Task: estimate the HSE06 result for triclinic Cm4Se7S in #1.
Answer: theoretical least direct gap 1.57 eV and theoretical band gap with spin-orbit coupling 0.53 eV